Simulation summary

crystal  symmetry  case  functional  remark  result
RbSb<sub>2</sub>  No. 12  (110)-oriented surface, 8.0 Å thin film  r2SCAN  -  CBM depth below vacuum 2.48 eV
FeCr2S4  C2/m  (001) surface, 5.1 Å film  HSEsol  doubtful: this k-mesh is coarse for a metal  work function φ 5.65 eV
InPRh<sub>2</sub>  No. 59  -  HSE06  -  calculated energy gap 0.00 eV
2H ε-GaSe  -  Mg substitutional on Ga (Mg<sub>Ga</sub>) (site 1 of 2), 1 out of 16  MS1  doubtful  total magnetization of the cell 0.379 μ_B; maximum local spin moment 0.063 μ_B